Task: estimate the r²SCAN with half a core hole result for an O atom (of a hydroxyl; neighbours Zn at 2.03 Å (which has 5 O), In at 2.27 Å (6 O), In at 2.36 Å (5 O); H at 0.984 Å; 0.98 Å from the defect) at interstitial H (charge +1; as a hydroxyl; nearest metals Zn at 2.5 Å, Zn at 2.6 Å, Zn at 2.6 Å, In at 2.6 Å and In at 2.8 Å) in amorphous indium zinc oxide with an atomic In:Zn ratio of 1:1 (1 eV broadening, energy scale calibrated to ZnO's measured peak) (remark: not checked against measurements; a learned potential made the glass).
Answer: absolute height of the 1st of 2 peaks in the oxygen K-edge absorption spectrum 0.75 Mb and X-ray absorption cross-section σ at the 2nd of 2 O K-edge peaks 1.49 Mb

Task: estimate the LAK with a full core hole on r²SCAN geometries result for an O atom (of a hydroxyl; neighbours Zn at 2.06 Å (which has 4 O), In at 2.11 Å (5 O), Zn at 2.26 Å (5 O); H at 0.978 Å; 0.98 Å from the defect) at interstitial H (charge +1; as a hydroxyl; nearest metals Zn at 2.2 Å, Ga at 2.4 Å, Zn at 2.6 Å, Zn at 2.7 Å and In at 2.7 Å) in a-InGaZnO$_4$ obtained at a quenching rate of 270 K ps⁻¹ (1 eV broadening, energy scale calibrated to ZnO's measured peak) (remark: not checked against measurements; a learned potential made the glass).
Answer: absolute height of the 1st of 2 peaks in the oxygen K-edge absorption spectrum 1.14 Mb and X-ray absorption cross-section σ at the 2nd of 2 O K-edge peaks 0.64 Mb

Task: estimate the r²SCAN with a full core hole result for an O atom (neighbours Zn at 1.89 Å (which has 4 O), In at 2.06 Å (6 O), In at 2.09 Å (6 O)) in amorphous indium zinc oxide with an atomic In:Zn ratio of 1:2 (defect-free, quenched sample 5, 1 eV broadening, energy scale calibrated to ZnO's measured peak) (remark: not checked against measurements; a learned potential made the glass).
Answer: absolute height of the 1st of 3 peaks in the oxygen K-edge absorption spectrum 0.80 Mb, X-ray absorption cross-section σ at the 2nd of 3 O K-edge peaks 0.88 Mb and photoabsorption cross-section σ at the 3rd of 3 O K-edge peaks 0.40 Mb

Q: What does r²SCAN with a full core hole give for an O atom (neighbours Ga at 1.83 Å (which has 4 O), Ga at 1.89 Å (6 O), Ga at 2.07 Å (5 O)) in a-Ga$_2$O$_3$ (defect-free, quenched sample 7, 1 eV broadening, energy scale calibrated to ZnO's measured peak) (remark: not checked against measurements; a learned potential made the glass)?
A: The absolute height of the 1st of 3 peaks in the oxygen K-edge absorption spectrum is 1.18 Mb, the X-ray absorption cross-section σ at the 2nd of 3 O K-edge peaks is 1.05 Mb and the photoabsorption cross-section σ at the 3rd of 3 O K-edge peaks is 0.38 Mb.

Q: What does LAK with a full core hole on r²SCAN geometries give for an O atom (neighbours Ga at 1.90 Å (which has 4 O), In at 2.28 Å (5 O), In at 2.34 Å (6 O), In at 2.35 Å (5 O); 2.48 Å from the defect) at an O vacancy (charge 0; the missing O was bonded to 4 In; nearest metals In at 1.7 Å, In at 2.1 Å, In at 2.1 Å, In at 2.3 Å and Ga at 3.3 Å) in amorphous multicomponent oxide with In, Ga and Zn cations in a mole ratio of 3:2:1 (1 eV broadening, energy scale calibrated to ZnO's measured peak) (remark: not checked against measurements; a learned potential made the glass)?
A: The absolute height of the 1st of 2 peaks in the oxygen K-edge absorption spectrum is 0.87 Mb and the X-ray absorption cross-section σ at the 2nd of 2 O K-edge peaks is 1.05 Mb.

Task: estimate the r²SCAN with a full core hole result for an O atom (neighbours Ga at 1.88 Å (which has 4 O), Ga at 1.96 Å (5 O), Ga at 2.03 Å (5 O), In at 2.33 Å (6 O)) in amorphous indium gallium oxide with an atomic In:Ga ratio of 1:2 (defect-free, quenched sample 3, 1 eV broadening, energy scale calibrated to ZnO's measured peak) (remark: not checked against measurements; a learned potential made the glass).
Answer: absolute height of the 1st of 3 peaks in the oxygen K-edge absorption spectrum 1.82 Mb, X-ray absorption cross-section σ at the 2nd of 3 O K-edge peaks 0.80 Mb and photoabsorption cross-section σ at the 3rd of 3 O K-edge peaks 0.46 Mb

Q: What does LAK with a full core hole on r²SCAN geometries give for an O atom (neighbours Ga at 1.85 Å (which has 4 O), Ga at 1.92 Å (5 O), Ga at 1.94 Å (4 O)) in amorphous In-Ga oxide (In:Ga = 1:5) (defect-free, quenched sample 2, 1 eV broadening, energy scale calibrated to ZnO's measured peak) (remark: not checked against measurements; a learned potential made the glass)?
A: The absolute height of the 1st of 3 peaks in the oxygen K-edge absorption spectrum is 1.50 Mb, the X-ray absorption cross-section σ at the 2nd of 3 O K-edge peaks is 0.51 Mb and the photoabsorption cross-section σ at the 3rd of 3 O K-edge peaks is 0.53 Mb.

Q: What does r²SCAN with half a core hole give for an O atom (neighbours Zn at 1.95 Å (which has 4 O), Zn at 2.01 Å (4 O), Zn at 2.02 Å (4 O), In at 2.28 Å (6 O)) in amorphous indium zinc oxide with an atomic In:Zn ratio of 1:3 (defect-free, quenched sample 5, 1 eV broadening, energy scale calibrated to ZnO's measured peak) (remark: not checked against measurements; a learned potential made the glass)?
A: The absolute height of the 1st of 4 peaks in the oxygen K-edge absorption spectrum is 1.18 Mb, the X-ray absorption cross-section σ at the 2nd of 4 O K-edge peaks is 0.80 Mb, the photoabsorption cross-section σ at the 3rd of 4 O K-edge peaks is 0.82 Mb and the O K-edge absorption cross section at the 4th of 4 peaks is 0.48 Mb.